Calculated properties

- hydroxylated monoclinic HfO2(-111) surface with 2.3 terminal and 2.3 bridging OH groups per nm², reaction O-H* + MoCl5 → O-MoCl4* + HCl (with that O pulled off the surface), lateral cell area: 1.31 nm²: rev-vdW-DF2//r2SCAN+rVV10 (remark: r2SCAN+rVV10 missed its lab check on barriers; a lower path may exist; other bonds change too) apparent barrier (transition state vs. separated reactants) -1.48 eV
- bare amorphous Al2O3, tricarbonyl(trimethylenemethane)ruthenium adsorbed on a full inhibitor layer of (dimethylamino)trimethylsilane (bound by SiMe3(NMe2) → SiC4H12N* + CH3*; 0.9 per nm²), 1.11 nm² cell: transition-state theory on HSE06-D3(BJ)//r2SCAN+rVV10 (remark: not checked against measurements; one patch of a glass that a learned potential made; with estimated vibrations) Arrhenius activation energy of molecular desorption at 250 °C 0.90 eV, log10(k_des/s⁻¹) for molecular desorption at 150 °C 6.8, log10(k_des/s⁻¹) for molecular desorption at 250 °C 8.9, log10(k_des/s⁻¹) for molecular desorption at 350 °C 10.3
- bare TiN(100) versus amorphous SiO2 with 4.1 OH per nm², initial uptake of bis(acetylacetonato)dicarbonylruthenium with no inhibitor, partial pressure of the precursor: 10 Pa: transition-state theory on optB88-vdW//r2SCAN+rVV10 (no better than guessing on published processes) (remark: r2SCAN+rVV10 missed its lab check on sticking probabilities; first steps on ideal surfaces, not a film's selectivity; one patch of a glass that a learned potential made; the slab has a lower form; this approach missed its lab check on selectivity; uptake on SiO2 is rough; uptake on TiN(100) may be too high) decades of uptake selectivity, TiN(100) over SiO2, at 250 °C 9.8, decades of uptake selectivity, TiN(100) over SiO2, at 350 °C 8.8
- clean (0001) surface of cobalt, dicarbonyl(cyclopentadienyl)cobalt adsorbed on a full inhibitor layer of acetylacetone (enol) (bound by Hacac → C5H7O2* + ½ H2; 2.7 per nm²), supercell area 1.47 nm², p_gas = 10 Pa: transition-state theory on r2SCAN+rVV10 (remark: not checked against measurements; with estimated vibrations) log10 of the equilibrium site occupancy (fraction of sites) by the intact molecule at 250 °C, neglecting reactions -8.6